K₃GeSe₃ (space group C2/m) by GW (G₀W₀@r2SCAN) → calculated smallest direct gap 3.783 eV
ordered Mg₀.₄Cd₀.₆Te (space group R3m), (101̄0) plane strained biaxially by -1% by r²SCAN → volume 34 Å³/atom
V2MoO8 (space group Cmm2) by evGW0@r2SCAN → calculated smallest direct gap 2.932 eV
InMoO₄F (space group C2/m) by r²SCAN (remark: without LO-TO splitting) → highest zone-center phonon frequency 994 cm-1
Bi₃SbS₄Br₄ (space group P1) by HSE06+D3(BJ) → volume 26 Å³/atom
IrPt3 (space group Pm-3m) by r²SCAN → electron-phonon coupling constant λ 0.506, electrons' mean free path at 300 K 5.393 nm
ordered V₅In₀.₅Ga₀.₅ (space group C2/m) by PET-OMAD-S (machine-learned potential) → volume 14 Å³/atom
ordered W₀.₅Mo₀.₅Al (space group Pm) by HSE06 (remark: doubtful) → mean Fermi velocity 5.701 10⁵ m/s
RbScTe₂ (space group P6₃/mmc) by r²SCAN → lowest optical phonon at the zone centre (negative if imaginary) 30.86 cm⁻¹, mean lattice thermal conductivity at 300 K 2.490 W/(m K), lattice thermal conductivity across the c axis at 300 K 2.838 W/(m K), lattice thermal conductivity along the c axis at 300 K 1.794 W/(m K), mean lattice thermal conductivity at 300 K with a single isotope of each element 2.521 W/(m K)
ordered Cd₀.₆Zn₀.₄S₀.₆Se₀.₄ (space group R3m) by GGA-PBEsol → volume 24 Å³/atom
ordered In₀.₅Al₀.₅Sb₀.₂₅As₀.₇₅ (space group P4̄m2), uniaxial [001] strain of -1.5% by LDA (remark: without LO-TO splitting) → highest zone-center phonon frequency 352 cm-1
ordered In₀.₂₅Ga₀.₂₅Al₀.₅P (space group Amm2) by WC → volume 22 Å³/atom
Li₅Pd (space group P6̄2m), in the unit cell of Mg₅Pd by PET-MAD-S 1.6 (machine-learned potential) → lowest optical phonon at the zone centre (negative if imaginary) 68.44 cm⁻¹
rock salt ZrN (space group Fm3̄m) by AM05 (remark: without LO-TO splitting) → highest zone-center phonon frequency 498 cm-1
elpasolite Cs₂NaInCl₆ by r²SCAN → volume 29 Å³/atom
Ga₅B₃N₆As₂ (space group P3m1) by WC → calculated band gap 0.0 eV
Cd2GeO4 (space group I-42m) by MACE-MPA-0 (machine-learned potential) → lowest optical phonon at the zone centre (negative if imaginary) 82.88 cm⁻¹
SnPbAuI₇ (space group P1) by HSEsol → calculated band gap 1.3 eV
CsC₂O₂ (space group C2/m) by r²SCAN → shortest distance from Cs to its first shell of neighbours 3.052 Å, longest distance from Cs to its first shell of neighbours 3.177 Å
Bi₂Te₅ (space group Fdd2) by GGA-PBEsol (remark: doubtful) → mean electronic relative permittivity 24.34, long-wavelength refractive index (mean over directions) 4.934
Ca₂AgGa (space group Fm3̄m) by GGA-PBEsol → phonon-limited resistivity at 300 K 18 μΩ cm
SrAuO₂ (space group C2/m) by PET-OMAD-S (machine-learned potential) (remark: without LO-TO splitting) → highest zone-center phonon frequency 579 cm-1
V₂Fe₃Al (space group P4/mmm) by GGA-PBEsol → net magnetic moment 0.1 μB/atom
Ge5SSe3Te (space group R3m) by HSEsol → volume 22 Å³/atom
NiNb₂O₆ (space group C2/m) by GGA-PBEsol → lowest optical phonon at the zone centre (negative if imaginary) -136.7 cm⁻¹
Ga₂Se₂Te (space group Immm) by PET-OMAD-S (machine-learned potential) → lowest optical phonon at the zone centre (negative if imaginary) -104.2 cm⁻¹
K3MgZnBiO6 (space group C2) by PET-OMat-S (machine-learned potential) (remark: without LO-TO splitting) → highest zone-center phonon frequency 518 cm-1
InGa₂B₂As₅ (space group Imm2) by r²SCAN → hole mass (harmonic mean over directions) 0.136 m_e, highest zone-centre vibration of the computed cell 588.3 cm⁻¹, energy of mixing from InGa4As5 and InB4As5 in the Imm2 structure 68.60 meV/atom
Ca₂La₂Ir (space group P4/mmm) by GGA-PBEsol → lowest optical phonon at the zone centre (negative if imaginary) 59.65 cm⁻¹, resistivity from phonons at 300 K (in the basal plane) 49.08 μΩ cm, resistivity from phonons at 300 K (along c) 52.61 μΩ cm, electron-phonon coupling constant λ 0.315, electrons' mean free path at 300 K 5.978 nm
Ga₃As₂Sb (space group P31m) by GGA-PBEsol (remark: without LO-TO splitting) → highest zone-center phonon frequency 265 cm-1
Hf2TiN2 (space group R3m), on the lattice of Hf2ZrN2 by HSE06 → density of states within about 0.2 eV of the Fermi level 0.384 states/eV per atom
Ni₄NbV₃ (space group I4/mmm) by RPA@r2SCAN → formation energy -0.1 eV/atom